Calculated properties

| Formula | Space group | Case | Method | Remark | Result |
|---|---|---|---|---|---|
| Cr/Rh(110) (single adatom) | - | - | transition-state theory on PBEsol | the same calculation in r2SCAN+rVV10 missed its lab check on barriers | surface-diffusion hop rate per path, second-lowest-barrier direction, 25 °C 1.1e-09 s⁻¹; surface-diffusion hop rate per path, second-lowest-barrier direction, 100 °C 2e-05 s⁻¹; surface-diffusion hop rate per path, second-lowest-barrier direction, 250 °C 1.4 s⁻¹; surface-diffusion hop rate per path, second-lowest-barrier direction, 400 °C 680 s⁻¹ |
| tetragonal germanium oxide | - | point defect Ag_Ge, charge -1, spin 1, about D2h symmetry, nucleus: Ag with 6 O at 2.04 to 2.06 Å, part of the defect and with the most spin | DD-PBE0 on HSE06 geometries | - | Voronoi atomic spin population ρ 0.947 electrons |
| hydroxylated rutile SnO2(110), with 4.7 terminal OH and 4.7 bridging OH per nm² | - | reaction O-SnI3* + H2O → O-SnI2(OH)* + HI (co-reactant's ligand exchange; following O-H* + SnI4 → O-SnI3* + HI; the grafted Sn is bonded to one O and one OH of the surface), 1.29 nm² surface cell | transition-state theory on r2SCAN+rVV10 | this method missed its lab check on barriers; sensitive to the slab's thickness; the products lie above the transition state; the saddle may be that of another motion | log10 of the rate constant (s⁻¹) for reaction from the adsorbed state at 300 °C 4.6; log10 of the rate constant (s⁻¹) for reaction from the adsorbed state at 400 °C 6.0 |
| (101) surface of α-cristobalite SiO₂ with 4.9 Q³ silanols/nm² | - | band of the O-H stretch of weakly hydrogen-bonded OH bonded to Si (the higher in wavenumber of 2 such; one mode per cell) at the reacting site before the step O-HfI3* + H → O-HfI2* + HI (earlier: HfI4 binds at O-H and loses I as HI), 1.6 nm² supercell | rev-vdW-DF2 | not checked against measurements | infrared intensity per cell for polarization perpendicular to the surface 130 km/mol |
| bixbyite yttrium(III) oxide | - | Ge_Y-Si_Y complex, charge -2, C1 symmetry, local vibrational mode: the 3rd highest of 3, mainly a stretch of O-Si | PBEsol at r2SCAN's lattice | its lab check passed, but had no case like this | ω_harm 678 cm⁻¹ |
| tantalum monocarbide | Fm3̄m | point defect Pᵢ, ground-state configuration, P kicks out C and occupies its site, 1 C neighbours, host C off lattice sites, P supplied by PH₃ with H₂ evolved | DFT-r2SCAN | not checked against measurements; the small cell strains the interstitial, raising its energy | solution energy without ZPE correction 7.17 eV; E_sol (with ZPE) 7.01 eV |
| MoSi2 | P6222 | C40 structure, in shear on (11-21) along [1-100], other stresses relaxed | DFT-r2SCAN | treated as a metal, though r2SCAN gives it a small gap | separation of the molybdenum–silicon neighbours most extended by the load when sheared to 17.5% strain 2.976 Å; separation of the molybdenum–silicon neighbours most extended by the load when sheared to 21% strain 3.104 Å; separation of the molybdenum–silicon neighbours most extended by the load when sheared to 22.8% strain 3.180 Å; separation of the molybdenum–silicon neighbours most extended by the load when sheared to 24.5% strain 3.268 Å |
| β-Si3N4(0001) with 6.0 NH2 and 6.0 NH per nm² | - | reaction N-H* + PO(OMe)3 → N-PO(OMe)2* + MeOH (first ligand exchange), 1.50 nm² cell | RPBE//r2SCAN+rVV10 | r2SCAN+rVV10 missed its lab check on barriers | ΔE‡ relative to the adsorbed reactants 2.27 eV; TS energy relative to isolated reactants 2.41 eV; ΔE‡_rev (adsorbed products → TS) 2.11 eV; overall barrier for reaction and desorption, taken as the largest uphill energy difference from any earlier to any later state 2.41 eV |
| single Sc-for-Si substitution 4.4 Å under the mixed Co–Si termination of CoSi(100) | - | - | RPBE on rescaled rev-vdW-DF2 geometries | the same calculation in rev-vdW-DF2 missed its lab check on pure metals; the clean slab may be magnetic | formation energy of substitutional Sc on the Si site (referenced to the elemental solids) 0.95 eV |
| short-circuited Fe(001)/BaTiO₃(001)/Fe(001) capacitor with a tetragonal P4mm film | - | 16 cation planes thick, ending in TiO2 below and BaO above, bcc Fe strained to fit the film, abrupt single-domain model, polarized away from the top interface | r2SCAN+rVV10 | the same calculation in HSE06 missed its lab check; carriers spilled into the film in r2SCAN+rVV10, so barriers and fields reflect a pinned band edge, not the interface | electron barrier Φ_e at the interface with negative bound polarization charge -0.14 eV; electron Schottky barrier height with polarization pointing toward the interface -0.12 eV; p-type SBH (polarization away from the interface) 2.36 eV; E_F − E_V at the interface that the polarisation points towards 2.34 eV |
| the aqueous cleavage of the Ge-Ge bond of Ge(OGeH3)2(GeH3)-GeH3 (a cluster model of germanium under its native oxide) by F⁻ | - | 3 further explicit waters, etchant at 1 mol/L, direct path with no adduct | PBE0-D3(BJ)/SMD//B3LYP-D4 | this method missed its lab check; no saddle was found, so a constrained structure stands in for it; in ωB97M-V/SMD it lies below a neighboring minimum, so is no barrier from that side | Gibbs free energy of TS2 (Ge–O bond formation) relative to the separated reactants at 25 °C 118.2 kJ mol⁻¹ |
| aluminum nitride | P6₃mc | cleavage through a sheet of Si on Al sites in the (10-10) plane, wurtzite-type, 1 Si per 4 planar primitive cells (1.62 at./nm²), electrically neutral cell, fracture through the 1.79 Å gap between atomic planes, Al and N in the outermost layer of each face | DFT-r2SCAN | - | traction at a rigid opening displacement of 0.25 Å 36.7 GPa; traction at a rigid opening displacement of 0.4 Å 41.1 GPa; traction at a rigid opening displacement of 0.45 Å 40.3 GPa; traction at a rigid opening displacement of 0.65 Å 36.4 GPa; traction at a rigid opening displacement of 0.9 Å 29.7 GPa; traction at a rigid opening displacement of 1.4 Å 16.5 GPa |
| bare wurtzite ZnO(101̄0) | - | ordered monolayer of the amine C12H27N (R-NH2 → RNH2*, R = dodecyl), 3.98 molecules per square nanometre, with 2 in the computational cell | rev-vdW-DF2 | this kind of calculation missed its lab check; such changes were mostly too negative | work function change upon coating (vacuum level shift, no band bending) -2.46 eV |
| gas-phase reaction GeHF₃ + HF → GeF₄ + H₂ | - | - | ωB97X-D3(BJ) | - | reacting Ge-H bond length in reactant 1 1.52 Å; Mayer's bond order for the reacting germanium-hydrogen bond in the first-listed reactant 0.94; q(Ge) (Hirshfeld, reactant 1) 0.66 e; R_H–F (reacting bond in reactant 2) 0.93 Å; Mayer bond order in reactant 2 of the H–F bond involved in the reaction 0.97 |
| carbon | Fd3̄m | point defect W_C, spin state with total moment 1 μB for defect charge +1 and 2 μB for defect charge 0 | DD-r2SCAN | - | ΔQ (+1/0) 0.33 amu^½ Å; max. atomic displacement, +1/0 0.02 Å |
| H(ads) on Ru(0001) carrying 1.9 preadsorbed hfac ligands per square nanometre | - | 1.59 nm² cell, hfac: hexafluoroacetylacetonate | rev-vdW-DF2 | this method missed its lab check on clean surfaces; the clean surface's cell may differ in width | adsorption energy penalty vs. the clean surface (positive = weaker binding) -0.08 eV |
| chlorinated monoclinic HfO₂(1̄11) surface at a Cl coverage of 9.2 nm⁻² | - | reaction Hf(OiPr)* + Cl* + iPrOH(g) → Hf(OiPr)2* + HCl(g) at a top Hf atom (originally bonded to 4 O and 3 Cl), surface unit cell of 1.31 nm² | r2SCAN+rVV10 | not checked against measurements; a state may be metastable; includes the strain of a crowded layer; may include a rearrangement of the surface | reaction energy ΔE for taking up the ligand -0.07 eV |
| surface reaction Pt(CH₃)(CO)₂_ads → Pt(CH₃)(CO)_ads + CO_ads over Pt(111) | - | - | harmonic transition-state theory on r2SCAN+rVV10//rev-vdW-DF2 | the same calculation in rev-vdW-DF2 missed its lab check on barriers; a ligand is bound by another atom than usual | log10(k_f/s⁻¹) at 200 °C 11.6; log10(k_f/s⁻¹) at 300 °C 11.9; log10(k_f/s⁻¹) at 400 °C 12.1 |
| reaction MoO2(acac)2(g) + 3 Si2H6(g) → Mo(s) + 2 CH2CCHCCH(g) + 6 SiO(g) + 12 H2(g) | - | acac: acetylacetonate | optB88-vdW//rev-vdW-DF2 | this method missed its lab check, putting depositions too far uphill | ΔE_rxn (electronic) 15.81 eV; reaction Gibbs energy at 200 °C with all gaseous species at partial pressures of 1 bar 3.91 eV; reaction Gibbs energy at 300 °C with all gaseous species at partial pressures of 1 bar 1.75 eV; reaction Gibbs energy at 400 °C with all gaseous species at partial pressures of 1 bar -0.40 eV |
| substitutional Al on the Co site at the CSL interface of B20-type CoSi(001) against O-terminated α-quartz SiO₂(0001) | - | 1 solute per 1.54 nm², 8:7 surface unit cell match, twist angle 0°, SiO₂ strain 2.9% and 1.8% | RPBE | not checked against measurements; an idealized interface, with no sites tried inside the SiO2; the partner has distorted; the host has moments that may be an artifact; the interface was relaxed in a higher electronic state | minimum segregation energy over all sites, relative to a substitutional site in bulk CoSi (negative if bound) -2.21 eV |
| MgO | Fm-3m | Sc on Mg's site next to a vacancy of Mg, charge +1, spin 1, about C2v symmetry, nucleus: Sc with 6 O at 2.04 to 2.18 Å, part of the defect, 4.6 Å from the atom with the most spin | DD-PBE0 on HSE06 geometries | transition-metal guests' couplings missed their lab check; HSE06, which gave the structure, may spread the hole too far | isotropic ⁴⁵Sc hyperfine coupling constant A_iso -0.09 MHz; (A_∥ − a_iso)/2 for the ⁴⁵Sc nucleus 0.14 MHz |
| amorphous Ga-Zn oxide (Ga:Zn = 2:1) | - | O atom (bonded to 2 Ga and 1 Zn; 3.59 Å from the defect) at an O vacancy (charge +2; the missing O was bonded to 2 Ga and 2 Zn; nearest metals Ga at 2.1 Å, Zn at 2.2 Å, Ga at 2.4 Å, Ga at 3.5 Å and Zn at 3.5 Å) | LAK on r2SCAN geometries | such values missed their lab check; a learned potential made the glass; includes a lasting rearrangement of the glass | ¹⁷O quadrupole coupling constant (C_Q) 4.88 MHz |
| rhombohedral lanthanum aluminum oxide | - | N_O-V_O complex, charge +3, C1 symmetry, atom: the defect's N, with 1 O, 2 Al and 4 La as neighbours | DFT-r2SCAN | - | Einstein frequency along the stiffest axis (all other atoms fixed) 645 cm⁻¹; middle principal Einstein frequency of the atom with the rest of the lattice held fixed 488 cm⁻¹; ν̃_E (softest axis, all other atoms fixed) 294 cm⁻¹ |
| F/O/Ir(111) with θ_O = 0.25 ML (fcc, 2×2) and 15.7 F nm⁻² | - | surface unit cell of 1.02 nm² | r2SCAN+rVV10 | a rebuilt layer, which a real surface needn't reach | mean Bader charge of added F bonded to 1 Ir -0.50 e; average F–Ir distance for added F with 1 bonded Ir neighbours 1.878 Å |
| amorphous indium-gallium oxide (1:5 In:Ga) | - | O atom (bonded to 1 In and 2 Ga at 1.87 to 2.08 Å), quenched structure 3, no defects | DFT-r2SCAN | such values missed their lab check; a learned potential made the glass | ¹⁷O quadrupole coupling constant (C_Q) 6.31 MHz; quadrupole asymmetry parameter η 0.28 |
| gaseous SeCl3 | - | name: selenium trichloride | G0W0@ωB97X-D3(BJ)//ωB97X-D3(BJ) | not checked against measurements | IE of occupied level 13, numbered from the top with degenerate levels merged 21.6 eV; IE of occupied level 14, numbered from the top with degenerate levels merged 22.2 eV; IE of occupied level 15, numbered from the top with degenerate levels merged 25.1 eV; IE of occupied level 16, numbered from the top with degenerate levels merged 25.4 eV; IE of occupied level 17, numbered from the top with degenerate levels merged 27.8 eV |
| surface-fluorinated monoclinic HfO₂(1̄11) (F coverage: 18.3 atoms/nm²) | - | reaction Hf* + 4 F* + 3 HBr(g) → Hf vacancy + HfFBr3(g) + 3 HF(g) at a top Hf atom (originally bonded to 6 F; already out on the surface, 6.3 Å from its lattice site), 1.31 nm² cell of a rebuilt version of the surface | HSE06-D3(BJ)//r2SCAN+rVV10 | r2SCAN+rVV10 missed its lab check on which materials etch; the surface has many rebuilt forms, and lower ones may exist; the surface is metastable, as it has a lower form | energy change of the overall reaction per etched atom 2.78 eV |
| amorphous oxide with a metal composition of In:Ga:Zn = 10:1:1 | - | O atom (bonded to 3 In and 1 Zn; 2.83 Å from the defect) at interstitial H (charge -1; as H on metal; nearest metals In at 1.8 Å, Zn at 2.7 Å, In at 2.9 Å, In at 3.3 Å and Ga at 3.3 Å) | DFT-r2SCAN | not checked against measurements; a learned potential made the glass; the structure isn't a minimum in HSE06; usually not the lowest form at this charge; without the cell's charged background, about 0.2 eV higher per unit of positive charge; with the core hole its sign may differ | initial-state ΔBE(O 1s) vs. the O mean in the defect-free film 0.24 eV; O 1s binding energy shift in the initial-state approximation, relative to the same atom without the defect -0.03 eV |
| bare (111) surface of cubic bixbyite In₂O₃ | - | surface In atom (bonded to 5 O, and to Cl of the adsorbate; 0.9 Å below the adsorbate-free surface's top heavy atom; one of 2 alike) beside reacted HCl (split into Cl (on In) and H (on O)), areal coverage of 0.56 per square nanometer | PBEsol ΔSCF on r2SCAN+rVV10 geometries | its lab check passed, but had no case like this; its calibration, in a metal, may not carry over; other products may be lower | In 3d5/2 core-level binding energy (CLBE, from the surface's pre-adsorption vacuum level, aligned to one measured peak) 449.53 eV |
| Al(N(CH3)2)2(acac) adsorbed on Al-terminated NiAl(100) | - | acac: acetylacetonate | rev-vdW-DF2 | - | ΔZPVE on adsorption 0 eV; q_ads (Bader) -2.09 e; Δφ on adsorption at 1.49 nm² per adsorbate -0.53 eV; highest harmonic vibrational frequency of the adsorbate 3055 cm⁻¹ |
| m-zirconium oxide | - | La_Zr-N_O complex, charge -1, spin 1/2, on the O site with 4 Zr at a mean 2.21 Å, about C1 symmetry, nucleus: Zr with 6 O at 2.05 to 2.36 Å and 1 N at 2.19 Å, 2.19 Å from the atom with the most spin | r2SCAN on HSE06 geometries | this charge is never the stable one; the isotropic part lacks core polarization; in a test radical the isotropic part was over 25% off the all-electron value | ⁹¹Zr dipolar hyperfine term T (A∥ = a_iso + 2T) -1.09 MHz |
| 4H-silicon carbide | - | point defect S_C, 4H polytype, charge +1, spin 1/2, on the hexagonal site of C, about Cs symmetry, nucleus: Si with 4 C at 1.87 to 1.89 Å, 3.12 Å from the atom with the most spin, mean of 2 alike | DFT-HSE06 | - | Voronoi atomic spin population ρ 0.015 electrons; s-orbital spin population in the atom's PAW sphere 0.003 electrons; p-projected spin magnetization within the atom's PAW sphere 0.004 electrons; d-orbital spin population in the atom's PAW sphere 0.002 electrons |